formula & space group & system & method & calculated largest energy gap near the Fermi level [eV] & calculated occupied-unoccupied gap [eV] \\
\hline
O1-nickel(IV) oxide & - & Si_{Ni}, 1 in 9 & HSE06+D3(BJ) & 2.555 & 2.555 \\
Ba2SrSeO6 & Fm-3m & - & HSE06 & 4.767 & 4.767 \\